MgO [#225], pair made of a substitutional Ga impurity at the Mg site and a substitutional Sc impurity at the Mg site, charge +1, spin 1/2, about C2v symmetry, nucleus: Mg with 6 O at 2.07 to 2.11 Å, 4.24 Å from the atom with the most spin, mean of 2 alike | r²SCAN on HSE06 geometries (remark: this charge is never the stable one; the isotropic part lacks core polarization) | isotropic ²⁵Mg hyperfine coupling a -6.26 MHz | axial ²⁵Mg hyperfine coupling b (A∥ = a + 2b) -0.35 MHz